Simulation summary

We ran r²SCAN on interstitial O in a stack of monoclinic HfO2(010) sandwiched between W(110) electrodes (2.5 Å inside the electrode from interface 1, 9.4×10¹³ per cm²) (remark: one site in one model) and found that its O–W bond length, the shortest bond of the O atom is 1.93 angstrom and its oxygen Bader charge is -1.32 e. We ran r2SCAN with a full core hole on an O atom (neighbours Ga at 1.79 Å (which has 4 O), In at 2.05 Å (5 O), Zn at 2.09 Å (5 O)) in amorphous InGaZnO4 (defect-free, quenched sample 1, 1 eV broadening, energy scale calibrated to ZnO's measured peak) (remark: not checked against measurements; a learned potential made the glass) and found that its cross section at the 1st of 3 maxima in the O K-edge NEXAFS spectrum is 0.94 Mb, its O K-edge XAS intensity at the top of peak 2 of 3 (as a cross section) is 0.72 Mb and its O K-edge XANES peak cross-section (peak 3 of 3) is 0.40 Mb. We ran r2SCAN+rVV10 on a surface Ru atom (bonded to O and 9 Ru, and to O of the adsorbate; 1.1 Å below the adsorbate-free surface's top heavy atom; one of 4 alike) beside reacted O2 (split into 2 × O (on Ru)) on (2×2)-O/Ru(0001) (0.25 ML, hcp hollow) (coverage 0.99 per nm²) (remark: other products may be lower) and found that its r(Ru-O) is 2.03 angstrom, its minimum Ru–Ru bond length is 2.59 angstrom, its maximum Ru–Ru bond length is 2.85 angstrom and its surface–adsorbate Ru–O bond length is 2.00 angstrom. We ran HSE06 on r2SCAN+rVV10 geometries on α-PbO2-structured TiO2 with 1 Bi_Ti and 1 Ta_Ti substitutions in 8 formula units (lowest arrangement found, stress-free) (remark: the same calculation in r2SCAN+rVV10 missed its lab check; the α-PbO2-type cell is partly reconstructed; these methods wrongly put other TiO2 phases below rutile; the α-PbO2-type cell's phonons weren't tested) and found that its relative energy (rutile = 0) is -55.2 meV per formula unit. We ran PBEsol on LaNi2Si (R-3m) (r2SCAN structure) and found that its specific Sharvin conductance, (0001) plane is 0.407 ×10¹⁵ S/m², its specific Sharvin conductance, (10-10) plane is 0.784 ×10¹⁵ S/m², its specific Sharvin conductance, (11-20) plane is 0.765 ×10¹⁵ S/m² and its specific Sharvin conductance, (10-11) plane is 0.785 ×10¹⁵ S/m². When the gas-phase dissociation ZnEt(OSiH3) → ZnEt + SiH3O is calculated with B2GP-PLYP-D3(BJ)//ωB97X-D3(BJ) (remark: not checked against measurements), the bond cleavage energy at 0 K is 4.69 eV. When the gas-phase dissociative electron attachment e⁻ + AlMe2(OtBu) → AlMe(OtBu) + CH3⁻ is calculated with B2GP-PLYP-D3(BJ)//ωB97X-D3(BJ) (remark: not checked against measurements), the thermodynamic energy threshold E_thr at 0 K is 3.49 eV. We ran TASK on an As dangling bond (backed by one As, one Ga and one In) with added H near the interface of Al2O3 on As-terminated In0.5Ga0.5As(001) (0.9 Å into the In0.5Ga0.5As from interface 1, the upper As-terminated (001) face of In0.5Ga0.5As against Al2O3) (remark: one site in one model; one charge is only metastable; a lower structure may be missing; includes a wider rearrangement of the stack; the defect moves or rebonds away from this site; the same calculation in HSE06 missed its lab check) and found that its Fermi level position above the In0.5Ga0.5As VBM where the stable charge state changes between -1 and -2 is -0.15 eV. When ethylenediamine adsorbed on hydroxylated α-Al2O3(0001), with 15.3 bridging OH per nm² (coverage 0.73 per nm², intact) is calculated with r2SCAN+rVV10, the sum of the net atomic Bader charges over the adsorbate is 0.05 e and the adsorbate-induced shift of the vacuum level is -0.43 eV. When an O atom (neighbours Zn at 1.98 Å (which has 4 O), In at 2.05 Å (5 O), In at 2.16 Å (6 O)) in amorphous indium-zinc oxide (1:1 In:Zn) (defect-free, quenched sample 2, 1 eV broadening, energy scale calibrated to ZnO's measured peak) is calculated with r2SCAN with a full core hole (remark: not checked against measurements; a learned potential made the glass), the cross section at the 1st of 3 maxima in the O K-edge NEXAFS spectrum is 0.95 Mb, the O K-edge XAS intensity at the top of peak 2 of 3 (as a cross section) is 0.94 Mb and the O K-edge XANES peak cross-section (peak 3 of 3) is 0.36 Mb. We ran ωB97M-V/SMD//B3LYP-D4 on the third transition state in the aqueous cleavage of the Si-N bond of SiF3-NHSiH3 (a cluster model of silicon nitride) by F⁻ with NH4⁺ (3 further explicit waters, etchant at 1 mol/L, its parts already together, associative path; at this point: H transfer) and found that its WBI(Si–N_leaving) is 0.54, its intrinsic atomic orbital (IAO) charge on the Si center is 1.96 e and its IAO-derived partial atomic charge on the N being displaced is -1.07 e. When amorphous SiO2 with one added Sc atom (charge +1, mean over cells) is calculated with PBEsol on r2SCAN geometries (remark: the same calculation in r2SCAN missed its lab check; a learned potential made the glass; an electronic state is unsure; a lower path may be missing), the overall barrier to travel 10 Å from the most stable position is 2.79 eV. We ran r2SCAN+rVV10 on bis(ethylbenzene)molybdenum adsorbed on amorphous Si3N4 surface with 4.3 NH2 nm⁻² and 4.3 NH nm⁻² (1.16 nm² cell) (remark: crowded by its periodic images; one patch of a glass that a learned potential made; the slab has a lower form) and found that its shortest carbon–hydrogen distance, from the molecule to the surface is 2.42 angstrom and its net charge of the adsorbed molecule by Bader charge analysis is -0.01 e. When a near-interfacial In DB backed by one O and two P in the Al2O3/InP(001) heterostructure (In-terminated substrate) (0.4 Å into the InP from interface 2, the lower cation-terminated (001) face of InP against Al2O3, total charge 0, reaction: among the atoms of In• + HF, a step that breaks In-O, In-O, Al-O and O-H and forms In-O, In-O, In-O and O-H) is calculated with r²SCAN (remark: one path at one site in one model; not checked against measurements), the energy of the separated products relative to the separated reactants is 0.72 eV. When the reaction OH* + MeSO3H → O3SMe* + H2O (surface group's replacement) on bixbyite In2O3(111) with a bridging hydroxyl coverage of 3.4 OH/nm² (1.78 nm² cell) is calculated with r2SCAN+rVV10 (remark: the product isn't quite the equation's), the length of the newly formed In-O bond in the product is 2.32 angstrom. When an As-for-Si substitution in 3C-silicon carbide (charge +1, no free-carrier scattering, 1e20 defects/cm³) is calculated with PBEsol (partly with r2SCAN force constants) + T-matrix and Boltzmann transport (remark: the same calculation in r2SCAN missed its lab check on dopants that give free carriers; the defect's scattering is probably a little low), the mean phonon-defect scattering rate at 2 THz (force-constant perturbation only) is 0.0033 ns⁻¹, the mean phonon-defect scattering rate at 3 THz (force-constant perturbation only) is 0.024 ns⁻¹, the mean phonon-defect scattering rate at 4 THz (force-constant perturbation only) is 0.093 ns⁻¹, the mean phonon-defect scattering rate at 6 THz (force-constant perturbation only) is 0.54 ns⁻¹, the mean phonon-defect scattering rate at 8 THz (force-constant perturbation only) is 2.8 ns⁻¹ and the mean phonon-defect scattering rate at 12 THz (force-constant perturbation only) is 3.1 ns⁻¹. We ran PBEsol on r2SCAN+rVV10 geometries on Ba-alloyed SrZrO3 perovskite with 4 Ba on the Sr sublattice per 8 formula units (one quasi-random cell, stress-free, space group Pmm2, pseudocubic axes a ≤ b ≤ c) (remark: not checked against measurements) and found that its mean Born effective charge Z*aa of Sr is 2.48 e, its average Born effective charge of Sr along the b axis is 2.54 e, its mean strontium Born dynamical charge along c is 2.69 e, its mean Born effective charge Z*aa of Ba is 2.69 e, its average Born effective charge of Ba along the b axis is 2.66 e and its mean barium Born dynamical charge along c is 2.73 e. We ran transition-state theory on r2SCAN+rVV10 on the reaction O-WCl4* + SiH4 → O-WHCl3* + SiH3Cl (ligand swap with a co-reactant; following O-H* + WCl5 → O-WCl4* + HCl; the grafted W is bonded to one O and one OH of the surface) on α-cristobalite SiO2(101) with 4.9 single silanols per nm² (1.63 nm² cell) (remark: not checked against measurements) and found that its log10 k_ads→TS (k in s⁻¹) at 300 °C is 4.7 and its log10 k_ads→TS (k in s⁻¹) at 400 °C is 5.8. We ran transition-state theory on rev-vdW-DF2//r2SCAN+rVV10 on the reaction PhPO3H2 → C6H6O3P* + H* (by O-H scission; PhPO3H2 = phenylphosphonic acid) on OH-terminated amorphous HfO2 (6.7 OH nm⁻²) (1.19 nm² cell, gas at 10 Pa) (remark: this method missed its lab check on sticking probabilities; no saddle was found; one patch of a glass that a learned potential made) and found that its log10 of the forward rate per site in s⁻¹ at 250 °C, ignoring the reverse reaction is 4.3. When a 6-atom Co cluster on the bare ZrN(100) surface (unreacted with the surface) is calculated with RPBE (remark: the same calculation in r2SCAN+rVV10 missed its lab check; the flat form isn't level), the energy of the heaped or upright form less the flat-lying form is -0.76 eV. We ran PBEsol with a finer k-mesh on r2SCAN+rVV10 geometries on a shorted capacitor of tetragonal (P4mm) BaTiO3 (001) between Ru-ended RuAl(001) electrodes (16 cation planes thick, ending in TiO2 below and BaO above, CsCl-type RuAl strained to fit the film, abrupt single-domain model, polarized toward the top interface) (remark: the same calculation in HSE06 missed its lab check; the electrode is strained by up to 5.9%; carriers spilled into the film in r2SCAN+rVV10, so barriers and fields reflect a pinned band edge, not the interface) and found that its conduction-band offset from the electrode Fermi level (P away from the interface) is 0.42 eV, its Φn (P pointing toward the interface) is -0.09 eV, its Φp (P pointing away from the interface) is 1.38 eV and its Schottky barrier for holes ΦBp (P toward the contact) is 1.90 eV. When the gas-phase protolysis SnCl4 + HCOOH → Sn(HCOO)Cl3 + HCl is calculated with r2SCAN-D4//ωB97X-D3(BJ) (remark: the same calculation in ωB97M-V missed its lab check on activation energies), the ΔH‡ (298 K, singlet path, vs. separated reactants) is 34.4 kJ/mol. When the aqueous reaction H2O + SiH3(OSiH3) → SiH3(OH) + SiH3(OH) (undissociated molecules at 1 mol/L in pure water, no explicit solvent) is calculated with ωB97M-V/SMD//B3LYP-D4 (remark: checked against only a few measurements), the Gibbs free energy of reaction at 25 °C is 6.2 kJ/mol and the ΔE_elec of reaction is 16.9 kJ/mol. We ran optB88-vdW//rev-vdW-DF2 on Cu(dmap) adsorbed on Al-terminated θ-CuAl2(001) (dmap: 1-dimethylamino-2-propoxide) (remark: the same calculation in rev-vdW-DF2 missed its lab check) and found that its formation energy E_f with respect to solid copper and gaseous CH4, H2O, NH3 and H2 is 2.46 eV. When H at the Σ3 (112)[1-10] symmetric tilt grain boundary in fcc Al (one solute atom per 0.78 nm²) is calculated with RPBE (remark: only its sign in r2SCAN was checked against measurements), the Rice-Wang change in cleavage work per impurity atom (negative when embrittling), impurity at its minimum-energy site on either cleaved surface is -0.48 eV. When the intermediate in the aqueous cleavage of the Al-F bond of AlF2(H2O)3-F by HF (3 further explicit waters, etchant at 1 mol/L, a path on which the metal first binds the new group; at this point: with the bond whole and a new group other than water on the metal) is calculated with B3LYP-D4/C-PCM, the length of the Al–F bond to the leaving group is 1.744 angstrom. When CH2N* on Rh(111) is calculated with rev-vdW-DF2 (remark: this method missed its lab check), the energy of formation from CH4(g), NH3(g) and H2(g) is 1.02 eV. We ran HSE06 on Hf0.25Zr0.75O2 in the polar orthorhombic phase (space group Pca2_1, No. 29) with uncompensated V_O on 4.69% of O sites (stress-free, one quasi-random Zr24Hf8O61 cell) (remark: not checked against measurements) and found that its calculated energy gap (counting any defect levels) is 2.1 eV. When the gas-phase dissociative electron attachment e⁻ + BCl2(OH2) → BCl(OH2)⁻ + Cl is calculated with CCSD(T)//ωB97X-D3(BJ) (remark: not checked against measurements), the thermodynamic energy threshold E_thr at 0 K is 3.19 eV. When the gas-phase reaction HfCl4 + B(OH)(OSiH3)2 → Hf(OB(OSiH3)2)Cl3 + HCl (second reactant: a molecular model of boron's hydroxyl; surface modeled: silica) is calculated with PW6B95-D3(BJ)//ωB97X-D3(BJ) (remark: not checked against measurements; the saddle lies below the separated products; another of the model's groups binds in the highest saddle, which may lie too low), the ΔH‡ (298 K, singlet path, vs. separated reactants) is 1.0 kJ/mol. We ran LAK on r2SCAN geometries on an In atom (bonded to 5 O; 3.08 Å from the defect) at interstitial H (charge -1; as H on metal; nearest metals In at 1.9 Å, In at 2.0 Å, Ga at 2.6 Å, Ga at 3.1 Å and In at 3.1 Å) in amorphous In-Ga-Zn oxide (In:Ga:Zn = 2:2:1) (remark: such values missed their lab check, which had only other elements; a learned potential made the glass; usually not the lowest form at this charge) and found that its quadrupole coupling constant C_Q of ¹¹⁵In is 286 MHz. When cubic zinc-blende GaN with 4.17% of the cations substituted by Mg and 4.17% by Zr (stress-free, one quasi-random Ga44Mg2Zr2N48 cell) is calculated with PBEsol (remark: not checked against measurements), the energy above the wurtzite phase is 25.7 meV per formula unit.